{"formula": "amorphous In-Ga-Zn oxide (In:Ga:Zn = 5:1:6)", "case": "In atom (bonded to 6 O at 2.12 to 2.30 Å), defect-free, quenched sample 5", "xc": "DFT-r2SCAN", "remark": "such values missed their lab check, which had only other elements; a learned potential made the glass", "quadrupole coupling C_Q of ¹¹⁵In [MHz]": 126, "field-gradient asymmetry η": 0.60}
{"formula": "amorphous oxide of Ga and Zn in the atomic ratio 5:1", "case": "O atom (bonded to 3 Ga at 1.84 to 1.95 Å), non-defective cell, melt-quench realization 5", "xc": "DFT-r2SCAN", "remark": "such values missed their lab check; a learned potential made the glass", "quadrupole coupling C_Q of ¹⁷O [MHz]": 6.05, "field-gradient asymmetry η": 0.35}
{"formula": "reaction Ti(CH3NCH2)(N(CH3)2)2(Cp)* → Ti(N(CH3)2)2(Cp)* + CH3NCH2* on Si/Ti-terminated C54-TiSi2(131) (axes a < b < c)", "xc": "optB88-vdW//rev-vdW-DF2", "remark": "the same calculation in rev-vdW-DF2 missed its lab check; a bond is so stretched that an adsorbate may be little more than its pieces; the barrier may be too low, as DFT didn't follow the whole path; an earlier saddle may be higher", "activation barrier from the adsorbed reactant [eV]": 0.35}
{"formula": "amorphous oxide of In and Zn in the atomic ratio 1:5", "case": "O atom (bonded to 4 Zn; 2.70 Å from the defect) at an O vacancy holding one H (charge -1; as H on metal; the missing O was bonded to 2 In and 1 Zn; nearest metals In at 1.7 Å, Zn at 1.8 Å, In at 2.6 Å, Zn at 2.8 Å and In at 3.0 Å)", "xc": "HSE06 on r2SCAN geometries", "remark": "such values missed their lab check; a learned potential made the glass; it may ionize in a larger cell; metals trap two of the electrons, and in HSE06 such forms are almost never as stable as charge +1; the sign means little, as η is near 1", "quadrupole coupling C_Q of ¹⁷O [MHz]": -1.93}
{"formula": "heavily lead-doped β-Ga2O3 (C2/m) with dopants occupying 8.33% of the gallium sites (3.2×10²¹ atoms/cm³)", "case": "r2SCAN cell dimensions of the dopant-free crystal, periodic neutral dopants on 6-coordinate sites with O ligands, local point group m, spin-orbit effects excluded", "xc": "HSE06 on r2SCAN geometries", "remark": "not checked against measurements", "theoretical band gap of the undoped host [eV]": 4.151, "theoretical gap between the doped cell's filled and empty bands (at the sampled k-points) [eV]": 0.361}
{"formula": "Ni(iPr-dad)2 adsorbed on Al/Ni-terminated NiAl(110) precovered with 1.8 CH3CH(CH2)CH3 per nm²", "case": "1.64 nm² cell, iPr-dad: 1,4-diisopropyl-1,4-diazabutadiene", "xc": "RPBE//rev-vdW-DF2", "remark": "the same calculation in rev-vdW-DF2 missed its lab check on clean surfaces", "adsorption energy (negative if bound) [eV]": 1.04, "change in adsorption energy from the clean surface (positive if weaker) [eV]": 0.60}
{"formula": "wurtzite-structure ZnO with 16.7% of its cation sites occupied by Mn", "case": "σ = 0, single SQS configuration, Zn40Mn8O48", "xc": "DFT-HSE06", "remark": "not checked against measurements", "lattice constant a [Å]": 3.274, "lattice constant c [Å]": 5.249}
{"formula": "clean, 2×1-reconstructed (001) face of germanium", "case": "band of the umbrella of GeH3 bonded to Ge (one mode per cell) at the reacting site after the step GeH4(g) → GeH3* + H* (at the two atoms of one dimer (bare Ge and bare Ge)), 2.6 nm² surface cell", "xc": "DFT-PBEsol", "remark": "not checked against measurements; the product may have lower forms; rough, from few k-points", "infrared intensity (per cell, summed over both in-plane directions) [km/mol]": 160}
{"formula": "single Sn atom adsorbed at the B step edge (triangular microfacet) of Pt(111)", "xc": "RPBE", "remark": "the same calculation in r2SCAN+rVV10 missed its lab check on barriers", "hopping barrier on the upper terrace [eV]": 0.195}
{"formula": "Si dangling bond (backed by two Si and one O) with added S near the interface of SiO2 on Si0.75Ge0.25(001) strained to Si", "case": "distance from interface 2 into the Si0.75Ge0.25: 0.8 Å", "xc": "HISS", "remark": "one site in one model; shallow levels aren't counted; a lower structure may be missing; the passivant also bonds to other atoms", "stable charge with the Fermi level at the VBM of Si0.75Ge0.25 [e]": 1, "stable charge with the Fermi level at the CBM of Si0.75Ge0.25 [e]": -1}
{"formula": "amorphous InGaZnO_x (In/Ga/Zn molar ratio 10/1/1)", "case": "O atom (of a hydroxyl; neighbours In at 2.17 Å (which has 6 O), In at 2.27 Å (5 O), Zn at 2.34 Å (5 O); H at 0.986 Å; 0.99 Å from the defect) at interstitial H (charge -1; as a hydroxyl; nearest metals Ga at 2.4 Å, In at 2.6 Å, In at 2.7 Å, In at 2.7 Å and In at 3.2 Å)", "xc": "DFT-r2SCAN", "remark": "not checked against measurements; a learned potential made the glass; metals trap two of the electrons, and in HSE06 such forms are almost never as stable as charge +1; includes a lasting rearrangement of the glass; without the cell's charged background, about 0.2 eV higher per unit of positive charge; with the core hole its sign may differ", "initial-state O 1s binding-energy shift (relative to its element's mean in the defect-free film) [eV]": 0.45, "initial-state O 1s binding-energy shift (relative to the same atom without the defect) [eV]": 0.70}
{"formula": "Al(C2H5)Cp adsorbed on Al/Cu-terminated θ-CuAl2(101)", "xc": "RPBE//rev-vdW-DF2", "remark": "the same calculation in rev-vdW-DF2 missed its lab check", "formation energy (against Al(s), CH4(g) and H2(g)) [eV]": 8.09}
{"formula": "reaction SiH3Cl* → SiH3* + Cl* on Si-terminated tetragonal MoSi2(112) precovered with 3.6 (Cp) per nm²", "case": "supercell area of 1.65 nm²", "xc": "harmonic transition-state theory on optB88-vdW//rev-vdW-DF2", "remark": "the same calculation in rev-vdW-DF2 missed its lab check on clean surfaces' barriers; the layer rearranges into a higher form than its reference, and a lower one may exist; the barrier may be too high, as the path starts above the reactants' lowest state; the search may have missed a lower arrangement of the layer", "log10 of the backward rate constant in s⁻¹ (300 °C, per site at unit coverages)": -0.2}
{"formula": "2H-AlN", "case": "V_Al-Y_Al associate, charge -1, spin 1, about Cs symmetry, nucleus: Al with 4 N at 1.86 to 1.90 Å, 1.86 Å from the atom with the most spin, mean of 2 alike", "xc": "PBEsol on HSE06 geometries", "net spin on the atom (in its Voronoi cell) [electrons]": 0.002}
{"formula": "solid Sn(S2CNEt2)4", "case": "molecular crystal, space group C2/c, 2 formula units per primitive cell", "xc": "r2SCAN-D4//rev-vdW-DF2", "remark": "the same calculation in rev-vdW-DF2 missed its lab check on differences between like compounds", "static sublimation energy (no vibrations) [kJ/mol]": 227.8, "sublimation enthalpy at 298 K [kJ/mol]": 223.7, "D4 dispersion part of the static sublimation energy [kJ/mol]": 136.0}
{"formula": "amorphous oxide of Ga and Zn in the atomic ratio 2:1", "case": "O atom (bonded to 2 Ga and 2 Zn; 3.04 Å from the defect) at an O vacancy (charge 0; the missing O was bonded to 3 Ga; nearest metals Ga at 1.5 Å, Ga at 1.9 Å, Ga at 2.2 Å, Ga at 3.1 Å and Zn at 3.4 Å)", "xc": "DFT-r2SCAN", "remark": "not checked against measurements; a learned potential made the glass; includes a lasting rearrangement of the glass; with the core hole its sign may differ", "initial-state O 1s binding-energy shift (relative to its element's mean in the defect-free film) [eV]": -0.34, "initial-state O 1s binding-energy shift (relative to the same atom without the defect) [eV]": -0.25}
{"formula": "H-covered Si(110) with one adatom bound to each topmost Si", "case": "etch step (*Si)(*SiH)SiBr2 → the surface without it + SiBr2(g) (SiBr2 leaving; once the site has reacted with 1 HBr), cell area 1.25 nm²", "xc": "HSE06-D3(BJ)//r2SCAN+rVV10", "remark": "not checked against measurements", "reaction energy (to the adsorbed products, before desorption) [eV]": 0.98}
{"formula": "amorphous oxide of In and Ga in the atomic ratio 1:5", "case": "O atom (of those within 4 Å) whose 1s level changes most at an O vacancy (charge 0)", "xc": "LAK on r2SCAN geometries", "remark": "such values missed their lab check; a learned potential made the glass; some sites include a lasting rearrangement of the glass", "size of the quadrupole coupling C_Q of ¹⁷O (mean over the 11 sites where it's bonded to 1 In and 2 Ga) [MHz]": 4.58}
{"formula": "bare Rh(111) surface", "case": "C atom (in a molecule with no bond to the surface; bonded to H, N and 2 C; one of 2 alike) of intact adsorbed SiH3(NiPr2), adsorbed at a surface density of 1.01 × 10¹⁴ per cm²", "xc": "r2SCAN ΔSCF on r2SCAN+rVV10 geometries", "remark": "its lab check passed, but had no case like this; at best metastable, as a reacted form is lower", "core-level C 1s binding energy (from the Fermi level, calibrated to one measured line) [eV]": 285.08}
{"formula": "amorphous oxide of In and Zn in the atomic ratio 1:2", "case": "H atom (neighbours Zn at 1.60 Å (which has 3 O), Zn at 1.71 Å (3 O); nearest O at 2.63 and 2.75 Å) at an O vacancy holding one H (charge -1; as H on metal; the missing O was bonded to 1 In and 3 Zn; nearest metals Zn at 1.9 Å, Zn at 2.1 Å, In at 2.3 Å, Zn at 2.4 Å and Zn at 2.8 Å)", "xc": "HSE06 on r2SCAN geometries", "remark": "such values missed their lab check, which had only other elements; a learned potential made the glass; it may ionize in a larger cell; metals trap two of the electrons, and in HSE06 such forms are almost never as stable as charge +1", "quadrupole coupling C_Q of ²H [MHz]": 0.064, "field-gradient asymmetry η": 0.42}
{"formula": "Bi on Mo's site in amorphous Mo2C", "case": "mean over sites", "xc": "PBEsol on r2SCAN geometries", "remark": "not checked against measurements; a learned potential made the glass; some hops differ from the host atom's; sites were chosen for an easy hop of the host's atom", "binding energy to a neighbouring Mo vacancy (positive if they attract) [eV]": 1.00}
{"formula": "HfO2", "case": "recoiling O atom, monoclinic baddeleyite, a < b < c, β = 99°, PKA site CN = 3 (Hf), N = 192 atoms, T = 0 K, recoil angle ≈ 3° to [100] and 34° to a bonded neighbor's direction, O atom 2.8 Å ahead at impact parameter 1.1 Å", "xc": "r2SCAN molecular dynamics", "remark": "this method missed its lab check in oxides", "threshold displacement energy (for any lasting damage) [eV]": 26.0, "threshold displacement energy (for a Frenkel pair, not necessarily of the struck atom) [eV]": 26.0}
{"formula": "gas-phase ligand exchange Ir(hfac)(CO)2 + BH3 → IrH(CO)2 + BH2OC(CF3)(CHC(CF3)(O))", "case": "hfac: hexafluoroacetylacetonate", "xc": "r2SCAN-D4//ωB97X-D3(BJ)", "remark": "not checked against measurements", "reaction enthalpy at 298 K [kJ/mol]": 33.7}
{"formula": "gaseous Si(nPr)F2", "case": "name: difluoro(propyl)silicon", "xc": "binary-encounter-Bethe (BEB) theory on G0W0 levels//ωB97X-D3(BJ)", "remark": "not checked against measurements", "total electron-impact ionization cross section at 10 eV [Å²]": 0.100, "total electron-impact ionization cross section at 12 eV [Å²]": 0.286, "total electron-impact ionization cross section at 15 eV [Å²]": 1.16, "total electron-impact ionization cross section at 20 eV [Å²]": 3.77, "total electron-impact ionization cross section at 30 eV [Å²]": 8.18, "total electron-impact ionization cross section at 50 eV [Å²]": 12.1}